* CsLiRuCl6 [P312]: r2SCAN+rVV10 CBM effective mass 9.30 m_0
* Tl3Sc3PaS8 [R-3m]: r2SCAN+rVV10 CBM effective mass 1.50 m_0
* C7H7Ag2BrO8S [P-1]: r2SCAN+rVV10 CBM effective mass 3.10 m_0
* K4HfO4 [P-1]: r2SCAN CBM effective mass 0.54 m_0
* C22H8F8I4 [P-1]: r2SCAN+rVV10 CBM effective mass 1.30 m_0
* Na3CoCr3O8 [R-3m]: r2SCAN+U CBM effective mass 2.10 m_0
* LaNdN2 [R-3m]: r2SCAN CBM effective mass 0.18 m_0
* Ge2Nb2O7 [P21]: r2SCAN CBM effective mass 2.20 m_0
* CsK2Au3P2 [R-3m]: r2SCAN+rVV10 CBM effective mass 0.29 m_0
* CuCo11O16 [P2/m]: r2SCAN+U CBM effective mass 5.90 m_0
* K3AuBr2 [I4/mmm]: r2SCAN+rVV10 CBM effective mass 0.57 m_0
* CuInGeSe4 [I-4]: r2SCAN+rVV10 CBM effective mass 0.17 m_0